Crystal	Case	Method	Remark	Result
w-GaN(0001) capacitor with MoO<sub>2</sub>-terminated SrMoO<sub>3</sub>(001) electrodes under short-circuit boundary conditions	8 cation planes thick, cubic perovskite SrMoO3 strained to fit the film, abrupt single-domain model, planes counted from the interface that the polarization points away from	r2SCAN+rVV10	not checked against measurements	mean QTAIM charge of the cations in cation plane 1 1.60 e; mean QTAIM charge of the cations in cation plane 2 1.62 e; mean QTAIM charge of the cations in cation plane 3 1.62 e; mean QTAIM charge of the cations in cation plane 4 1.62 e; mean QTAIM charge of the cations in cation plane 5 1.62 e; mean QTAIM charge of the cations in cation plane 6 1.62 e
TiN(111)/t-HfO<sub>2</sub>(100)/TiN(111) capacitor (P42/nmc film, N-terminated electrodes) under short-circuit boundary conditions	8 cation planes thick, clamped to the polar phase's lattice, pseudocubic indices, fourfold axis in the plane along the polar phase's long axis, rock-salt TiN strained to fit the film, abrupt single-domain model, planes counted from an interface, mean of both sides	r2SCAN+rVV10	not checked against measurements; an electrode reconstructed	mean QTAIM charge of the cations in cation plane 1 2.56 e; mean QTAIM charge of the cations in cation plane 2 2.63 e; mean QTAIM charge of the cations in cation plane 3 2.67 e; mean QTAIM charge of the cations in cation plane 4 2.66 e
short-circuited TiN(111)/Hf<sub>0.5</sub>Zr<sub>0.5</sub>O<sub>2</sub>(001)/TiN(111) capacitor with a polar Pca2_1 film and Ti-terminated electrodes	8 cation planes thick, ordered alloy, rock-salt TiN strained to fit the film, abrupt single-domain model, polarization counted from cubic fluorite, with 1/2 O removed and 1/2 N added for each outermost cation at its top interface, polarized toward the top interface, planes counted from the interface that the polarization points away from	r2SCAN+rVV10	not checked against measurements; the film became distorted at an interface	mean QTAIM charge of the cations in cation plane 1 2.20 e; mean QTAIM charge of the cations in cation plane 2 2.67 e; mean QTAIM charge of the cations in cation plane 3 2.67 e; mean QTAIM charge of the cations in cation plane 4 2.67 e; mean QTAIM charge of the cations in cation plane 5 2.67 e; mean QTAIM charge of the cations in cation plane 6 2.62 e
VN/GaN/VN stack in short circuit ((0001)-oriented wurtzite film, N-terminated (111) electrodes)	d = 8 cation planes, B1-phase VN strained to be commensurate with the film, one domain, abrupt junctions, P pointing toward higher plane numbers	r2SCAN+rVV10	not checked against measurements; an electrode reconstructed	mean QTAIM charge of the cations in cation plane 1 1.60 e; mean QTAIM charge of the cations in cation plane 2 1.62 e; mean QTAIM charge of the cations in cation plane 3 1.62 e; mean QTAIM charge of the cations in cation plane 4 1.62 e; mean QTAIM charge of the cations in cation plane 5 1.62 e; mean QTAIM charge of the cations in cation plane 6 1.62 e